## RhRuSrP2 (I-4m2, No. 119)
r2SCAN results
mean interband ε2 from 800 to 2500 nm: 12

## Y3Si2 (Immm, No. 71)
r2SCAN results
mean interband ε2 from 800 to 2500 nm: 26

## Al12Ir6Ba (R-3m, No. 166)
r2SCAN results
mean interband ε2 from 800 to 2500 nm: 27

## CoP (Cmc21)
r2SCAN results
mean interband ε2 from 800 to 2500 nm: 25

## HfRh5Ga4 (P4/mmm)
r2SCAN results
mean interband ε2 from 800 to 2500 nm: 28

## WTiB4 (Immm, No. 71)
r2SCAN results
mean interband ε2 from 800 to 2500 nm: 53

## Y2GaSe (Cmcm)
r2SCAN results
mean interband ε2 from 800 to 2500 nm: 24

## Al3Zn5Y2 (Ibam, No. 72)
r2SCAN results
mean interband ε2 from 800 to 2500 nm: 21

## Ta2CN (P4/mmm, No. 123)
r2SCAN results
mean interband ε2 from 800 to 2500 nm: 30

## AlGa2Ti3 (C2/c, No. 15)
r2SCAN results
mean interband ε2 from 800 to 2500 nm: 35

## Hf2RhGe2 (P4/mbm)
r2SCAN results
mean interband ε2 from 800 to 2500 nm: 22

## AgPt2Ba2 (Immm, No. 71)
r2SCAN results
mean interband ε2 from 800 to 2500 nm: 17

## TiFe2Al5 (I4/mmm)
r2SCAN results
mean interband ε2 from 800 to 2500 nm: 35

## CrFe2Ir (I-4m2)
r2SCAN results
mean interband ε2 from 800 to 2500 nm: 38

## ordered LaIn0.5Ga1.5 (Fmmm, No. 69)
r2SCAN results
mean interband ε2 from 800 to 2500 nm: 17

## Pd4La2CaAs4 (Pmmm, No. 47)
r2SCAN results
mean interband ε2 from 800 to 2500 nm: 22

## LaScIn6 (P4/mmm)
r2SCAN results
mean interband ε2 from 800 to 2500 nm: 41

## Rh2BiTe3 (P-3m1, No. 164)
r2SCAN+rVV10 results
mean interband ε2 from 800 to 2500 nm: 68

## ZnCuRhHf (I-4m2, No. 119)
r2SCAN results
mean interband ε2 from 800 to 2500 nm: 37

## Pt4Pd4Ta (I4/mmm, No. 139)
r2SCAN results
mean interband ε2 from 800 to 2500 nm: 45

## Sn3AgCa2 (Cm, No. 8)
r2SCAN results
mean interband ε2 from 800 to 2500 nm: 34

## Al4IrY2Ge2 (I4/mmm, No. 139)
r2SCAN results
mean interband ε2 from 800 to 2500 nm: 20

## PtPd3Sc4 (R-3m, No. 166)
r2SCAN results
mean interband ε2 from 800 to 2500 nm: 13

## SnTiScC (P-3m1, No. 164)
r2SCAN results
mean interband ε2 from 800 to 2500 nm: 25

## SnAlTi2 (I-4m2, No. 119)
r2SCAN results
mean interband ε2 from 800 to 2500 nm: 27

## Zn2Mg2SrSi2 (R-3m, No. 166)
r2SCAN results
mean interband ε2 from 800 to 2500 nm: 20

## BiPtCa (P63mc, No. 186)
r2SCAN results
mean interband ε2 from 800 to 2500 nm: 11

## IrCrTi2 (P4/mmm, No. 123)
r2SCAN results
mean interband ε2 from 800 to 2500 nm: 31

## Mg2Rh5B3 (P4/mbm)
r2SCAN results
mean interband ε2 from 800 to 2500 nm: 29

## Au6AgCu (P4/mmm, No. 123)
r2SCAN results
mean interband ε2 from 800 to 2500 nm: 13

## Ir6SrSi4 (P-6m2, No. 187)
r2SCAN results
mean interband ε2 from 800 to 2500 nm: 27

## TiZnInGa (Pmmm)
r2SCAN results
mean interband ε2 from 800 to 2500 nm: 15